DFT results

[DFT (PBE)] InGaPAs (#25), under uniaxial strain of +2.4% in the [010] direction: volume = 25.3 Å³/atom